Within r2SCAN+rVV10//rev-vdW-DF2, the reaction SiHOH* → OH* + SiH* on Ru/Si-terminated CsCl-type RuSi(110) (remark: not checked against measurements) is found to have a ΔE of reaction with adsorbates at infinite separation of 0.98 eV.
Within r2SCAN+rVV10//rev-vdW-DF2, the elementary step RhCl2* → RhCl* + Cl* on Si-covered Rh(111) with 15.9 preadsorbed Si atoms per nm² (1.01 nm² cell) (remark: the same calculation in rev-vdW-DF2 missed its lab check on clean surfaces' barriers; a bond is so stretched that an adsorbate may be little more than its pieces; the slab's lower magnetic state isn't used) is found to have an activation energy (E_a) relative to the adsorbed reactant state of 0.45 eV.
A C atom (bonded to 2 F, and to Si and Co of the surface) of intact adsorbed CF2 on CoSi2(111) (bare, Si-Co-Si termination) (coverage 0.91 per nm²) was studied in r2SCAN+rVV10 (remark: at best metastable, as a reacted form is lower), where its C-F bond distance equals 1.35 Å, its d(C–Si_surf) equals 1.94 Å, its d(C–Co_surf) equals 1.97 Å and its vertical position with respect to the top non-H surface atom prior to adsorption equals 1.3 Å.
gaseous AlCl(NMe2)2 (name: chlorobis(dimethylamido)aluminium) was studied in B2GP-PLYP-D3(BJ)//ωB97X-D3(BJ), where its IP_vert equals 8.11 eV.
Within r2SCAN+rVV10, the reaction SiH4(g) → SiH3* + H* (dissociative adsorption; SiH3 goes to the As atom and H to the Ga atom) at a threefold atom at the trench's edge and the dimer atom that it bears (bare Ga and bare As) on clean β2(2×4)-reconstructed GaAs(001) (2.55 nm² cell) is found to have a d(Si–As) at the TS (bond formed) of 2.67 Å, a d(H–Ga) at the TS (bond formed) of 1.69 Å, a TS bond length of the Si–H bond that is cleaved of 1.76 Å and a lower bound on the size of the imaginary frequency along the reaction coordinate at the TS of 375 cm⁻¹.
Within RPBE//rev-vdW-DF2, BHCl(ads) → BCl(ads) + H(ads) on the Co(0001) surface (remark: not checked against measurements) is found to have a ΔE of reaction with adsorbates at infinite separation of -0.23 eV.
Within RPBE, interstitially dissolved C at the (112)[1-10] symmetric tilt boundary in θ-CuAl2 (one solute atom per 0.83 nm²) (remark: not checked against measurements) is found to have a lowest segregation energy relative to an interstitial site in bulk CuAl2 (negative = favored) of -0.28 eV.
Within HSE06 on r2SCAN+rVV10 geometries, Ca-Si co-doped wurtzite AlN with 8.33% Ca and 8.33% Si on the cation sites ((0001) film at +1% biaxial strain, one quasi-random Al40Ca4Si4N48 cell, lowest unconstrained path found for polarization reversal in 48 formula units) (remark: not checked against measurements) is found to have a ferroelectric switching energy barrier of 74.4 meV per formula unit.
Within PBEsol ΔSCF on r2SCAN+rVV10 geometries, a Zr atom (in C8H25N4Zr; bonded to 4 N, and to O of the surface) of reacted Zr(NMe2)4 (turned into C8H25N4Zr (with H from the slab, on O)) on OH/H-terminated Si(100)-(2×1) (one of each per dimer, all OH on the same side of the dimer row) (coverage 0.85 per nm²) (remark: not checked against measurements; other products may be lower; less sure, as electrons probably drifted into a level that the hole pulls down; less sure for a transition metal in a compound) is found to have a core-level Zr 3d5/2 binding-energy shift (relative to Zr bonded to 4 N in gaseous Zr(NMe2)4) of -0.17 eV.
Within r2SCAN+rVV10, the reaction H2 → H* + H* on clean copper (100) surface (1.01 nm² cell) is found to have a net Bader charge of the reacting Cu atom at the TS of 0.13 e.
A Zn atom (neighbours O at 1.93, 2.02, 2.02 and 2.03 Å; nearest metal Zn at 2.93 Å; 3.92 Å from the defect) at interstitial H (charge +1; as a hydroxyl; nearest metals Zn at 2.3 Å, In at 2.5 Å, Zn at 2.6 Å, In at 2.7 Å and Zn at 3.2 Å) in amorphous In-Ga-Zn oxide (In:Ga:Zn = 1:1:2) was studied in HSE06 on r2SCAN geometries (remark: such values missed their lab check; a learned potential made the glass), where its electric quadrupole interaction constant C_Q(⁶⁷Zn) equals 17.4 MHz and its EFG asymmetry parameter η equals 0.63.
Within RPBE on rescaled r2SCAN geometries, Br trapped at a vacancy in Ru in P63/mmc (vacancies in equilibrium, under 1 bar each of HBr and H2, if no compound forms) (remark: not checked against measurements) is found to have a log10 of the bromine solubility (atoms per host atom) at 100 °C of -66.7, a log10 of the bromine solubility (atoms per host atom) at 400 °C of -38.8 and a log10 of the bromine solubility (atoms per host atom) at 800 °C of -25.8.
Sn on Hf's site in monoclinic HfO2 in P21/c (charge -2, atom: O with 2 Hf at 1.98 to 2.07 Å and 1 Sn at 2.16 Å, 2.2 Å from the defect) was studied in HSE06 ΔSCF on r2SCAN geometries (remark: such values missed their lab check), where its O 1s core-level shift relative to the same site in the perfect crystal equals -0.91 eV and its O 1s core-level shift with respect to the site-averaged pristine bulk value equals -1.17 eV.
A Cl atom (in Cl3H2HfO3Sn; bonded to Hf; accepting an H bond from O; one of 3 alike) of the adsorbed product of the step Sn-O-H* + HfCl4 → Sn-O-HfCl3* + HCl (earlier: SnCl4 binds at O-H and loses Cl as HCl, then H2O replaces the grafted group's Cl with OH, releasing HCl (three times)) on OH-terminated α-cristobalite SiO2(101) bearing 4.9 single Si–OH groups per square nanometer (coverage 0.61 per nm²) was studied in r2SCAN ΔSCF on r2SCAN+rVV10 geometries (remark: not checked against measurements; the product may have lower forms), where its Cl 2p3/2 XPS chemical shift referenced to the Cl atom bonded to Hf in the free HfCl4 molecule equals -1.29 eV, its initial-state contribution to the Cl 2p3/2 core-level shift relative to Cl bonded to Hf in gas-phase HfCl4 equals -0.62 eV and its final-state term of ΔBE(Cl 2p3/2) vs. gas-phase HfCl4 (reference Cl bonded to Hf) equals -0.67 eV.
Within r2SCAN+rVV10, a neutral As atom on Si's site in Si(001)-(2×1)-H surface with the in-plane lattice strained +1.5% from its unstrained value (2.44 nm² cell) (remark: this method missed its lab check) is found to have a segregation energy to the 6th atomic layer from the 9th (negative = energetically favored) of -0.01 eV and a segregation energy from the ninth atomic layer to the top atomic layer, with that site's H gone to the gas as ½ H2 (negative if favourable) of -0.81 eV.
gaseous ZrCl4(CO) (name: carbonyltetrachlorozirconium) was studied in PBE0-D3(BJ)//ωB97X-D3(BJ) (remark: not checked against measurements), where its IP_vert equals 11.15 eV, its adiabatic ionization potential equals 10.39 eV, its vertical first electron affinity equals 1.35 eV, its adiabatic electron affinity equals 2.15 eV and its vertical detachment energy of the anion equals 2.87 eV.